Calculated properties

## PuSe2 in P4/nmm
r2SCAN results
fraction of daylight transmitted by a 10-nm-thick film: 57 %

## intermetallic LaPt in Pnma
r2SCAN results
zz component of the Pt electric-field-gradient tensor in its principal axis system: 13.9 ×10²¹ V/m²
EFG asymmetry (Pt): 0.83

## intermetallic Sr2AuIn6 in P-3m1
r2SCAN results
zz component of the Au electric-field-gradient tensor in its principal axis system: -3.61 ×10²¹ V/m²
EFG asymmetry (Au): 0.00

## Ba2BiSbSe5 in Cmc2_1
r²SCAN+rVV10 results
zz component of the Bi electric-field-gradient tensor in its principal axis system: -17.3 ×10²¹ V/m²
EFG asymmetry (Bi): 0.19
Bi NQCC (absolute value): 176 MHz
Bi NQR frequency ν_NQR (highest line): 29.3 MHz
zz component of the Sb electric-field-gradient tensor in its principal axis system: -8.22 ×10²¹ V/m²
EFG asymmetry (Sb): 0.08

## AgAsS3Zn in Cc
r2SCAN results
per-axis rms displacement of Ag atoms from equilibrium at 0 K: 0.055 Å
per-axis rms displacement of Zn atoms from equilibrium at 0 K: 0.050 Å
per-axis rms displacement of As atoms from equilibrium at 0 K: 0.044 Å
per-axis rms displacement of S atoms from equilibrium at 0 K: 0.054 Å

## Ca2MgAuN (calcium magnesium gold nitride) in P4/mmm, recoil-free γ-ray resonance absorption by gold-197
r2SCAN results
QS(Au): 0.93 mm/s
zz component of the Au electric-field-gradient tensor in its principal axis system: 8.75 ×10²¹ V/m²
EFG asymmetry (Au): 0.00

## KCuHg2Cl8 in P-1
r²SCAN+rVV10 results
zz component of the Hg electric-field-gradient tensor in its principal axis system: -53.6 ×10²¹ V/m²
EFG asymmetry (Hg): 0.05
Hg NQCC (absolute value): 501 MHz
Hg NQR frequency ν_NQR (highest line): 251 MHz

## Ag2GeMgO4 in I-4, Ge_Mg center
r²SCAN with HSE06 band edges results
remark: further charges may be stable
(+1/0) thermodynamic transition level above the valence band edge: 1.93 eV

## LiNPuS in R-3m
r2SCAN results
calculated bandgap energy: 0.50 eV

## BaPt2Au in R-3m
r2SCAN results
fraction of daylight transmitted by a 10-nm-thick film: 44 %

## Tl3Ce3NpSe8 (thallium cerium neptunium selenide) in R-3m
r²SCAN+rVV10 shifted to the HSE06 gap results
calculated absorption onset relative to the band gap: 0.27 eV
direct absorption edge (α = 10 μm⁻¹): 1.73 eV
coefficient of direct absorption for 589 nm light: 0.85 per μm
ideal solar cell efficiency for a 0.5 μm thick absorber with direct absorption only: 15.1 %

## AgMgO7P2 in C2
r2SCAN results
rms displacement u_rms of Ag along [100] at T = 298 K: 0.109 Å
root mean square displacement (RMSD) of Ag along the crystallographic b axis at 298 K: 0.069 Å
rms displacement of Ag along c at 298 K: 0.122 Å
rms displacement u_rms of Mg along [100] at T = 298 K: 0.091 Å
root mean square displacement (RMSD) of Mg along the crystallographic b axis at 298 K: 0.071 Å
rms displacement of Mg along c at 298 K: 0.087 Å

## intermetallic SrMg2IrGa in P4/mmm, recoil-free γ-ray resonance absorption by iridium-193
r2SCAN results
QS(Ir): -2.42 mm/s
zz component of the Ir electric-field-gradient tensor in its principal axis system: -15.7 ×10²¹ V/m²
EFG asymmetry (Ir): 0.00

## amorphous Si78La22 oxynitride with 47% N
r²SCAN+U with HSE06's shift results
remark: a learned potential made the glass
calculated Tauc optical gap: 4.731 eV
optical constant n at 633 nm: 1.885

## intermetallic Fe3Ni6Ir in P2_1/m
r2SCAN results
zz component of the Ir electric-field-gradient tensor in its principal axis system: -5.00 ×10²¹ V/m²
EFG asymmetry (Ir): 0.52
Ir NQCC (absolute value): 98.6 MHz
Ir NQR frequency ν_NQR (highest line): 51.5 MHz

## high-temperature BaGeO3, Al_Ge center, growth conditions most conducive to defect formation
r²SCAN with HSE06 band edges results
formation energy at the VBM for charge state 0: 2.10 eV
formation energy at the VBM for charge state -1: 3.73 eV

## CsCu2I3 in Cmcm, on the r2SCAN+rVV10 structure
G₀W₀@r²SCAN, plus r²SCAN's shift by spin-orbit coupling results
calculated bandgap energy: 3.73 eV

## La3Pt2Zn2Si4 in Immm
r2SCAN results
zz component of the Pt electric-field-gradient tensor in its principal axis system: 41.2 ×10²¹ V/m²
EFG asymmetry (Pt): 0.12

## Ba3CdTa2O9 in P-3m1, Ba on Cd's site, in the growth that favours it most
r²SCAN with HSE06 band edges results
formation energy at the VBM for charge state 0: 1.51 eV

## TiPt2Au in Pmmn, 197Au Mössbauer spectrum
r2SCAN results
QS(Au): 1.64 mm/s
zz component of the Au electric-field-gradient tensor in its principal axis system: 15.3 ×10²¹ V/m²
EFG asymmetry (Au): 0.31

## Ca3FeRhO6 in R-3c
r²SCAN+SOC results
magnetocrystalline anisotropy K: 0.53 MJ/m³
magneto-crystalline anisotropy energy E_MCA: 0.43 meV per magnetic atom

## Cl interstitial at the TiSi(001)/Si(111) interface, 1.95×10¹⁴/cm²
r2SCAN results
remark: another sort of site lies lower; the contact is strongly strained; an idealized interface; this method failed its lab check
ΔE (main interface site → interstitial site in Si interior): 1.08 eV
energy of an interstitial at the interface relative to the main interface site: 0.00 eV
total energy with the impurity replacing Si in the first atomic layer of TiSi minus that with it at the main interface site: -1.18 eV
interstitial energy in the TiSi interior with respect to the main interface site: 2.05 eV
energy at the Si site in bulk TiSi relative to the main interface site: 0.32 eV

## FeRuO4 (iron ruthenium oxide) in I4_1md
r²SCAN+SOC results
magnetocrystalline anisotropy K: -0.59 MJ/m³
magneto-crystalline anisotropy energy E_MCA: -0.12 meV per magnetic atom

## Sc2Ni6B (scandium nickel boride) in Fm-3m
r2SCAN results
remark: metallic, and in good metals electrons carry most of the heat
bulk-to-shear modulus ratio: 5.71
transverse speed of sound: 2.09 km/s
average sound speed v_avg: 2.37 km/s
characteristic Debye temperature Θ: 310 K
minimum lattice thermal conductivity: 1.0 W m-1 K-1

## La2Os2Cl (lanthanum osmium chloride) in P6_3/mmc
r²SCAN+rVV10 results
zz component of the Os electric-field-gradient tensor in its principal axis system: 8.91 ×10²¹ V/m²
EFG asymmetry (Os): 0.00

## stannite Cu2GeSe4Zn in I-42m, N_Se center
HSE06 results
remark: further charges may be stable
zero-phonon line (ZPL) for electron capture at q = 0: 0.73 eV
structural relaxation energy after a defect of charge 0 captures an electron: 0.19 eV
mean phonon energy of the q → q − 1 electron-capture transition with q = 0: 37 meV
luminescence peak if a centre of charge 0 captures an electron radiatively: 0.54 eV
emission FWHM at room temperature for electron capture in charge state 0: 0.25 eV

## intermetallic VCrMn3 in Cmcm
r²SCAN+SOC results
Cr orbital moment for magnetization along the b axis: -0.017 μ_B
Cr orbital moment for magnetization along the a axis: -0.016 μ_B

## intermetallic MnRh2Zn in P4/mmm
r²SCAN+SOC results
magnetocrystalline anisotropy K: 0.10 MJ/m³
magneto-crystalline anisotropy energy E_MCA: 0.034 meV per magnetic atom

## MnMoS4 (manganese molybdenum sulfide) in P-6m2
r²SCAN+SOC results
magnetocrystalline anisotropy K: -0.37 MJ/m³
magneto-crystalline anisotropy energy E_MCA: -0.24 meV per magnetic atom

## Ce2NiSe4 (cerium nickel selenide) in P2_1/m
r2SCAN results
mean Bader basin volume V_Bader of Ce: 20.6 Å3
mean Bader basin volume V_Bader of Ni: 13.1 Å3
mean Bader basin volume V_Bader of Se: 28.1 Å3

## intermetallic Zr5Ir3 in P6_3/mcm
r2SCAN results
zz component of the Ir electric-field-gradient tensor in its principal axis system: 2.14 ×10²¹ V/m²
EFG asymmetry (Ir): 0.09
Ir NQCC (absolute value): 42.3 MHz
Ir NQR frequency ν_NQR (highest line): 21.2 MHz

## Hg3OCl4 in P213
r2SCAN results
zz component of the Hg electric-field-gradient tensor in its principal axis system: -52.4 ×10²¹ V/m²
EFG asymmetry (Hg): 0.14
Hg NQCC (absolute value): 491 MHz
Hg NQR frequency ν_NQR (highest line): 246 MHz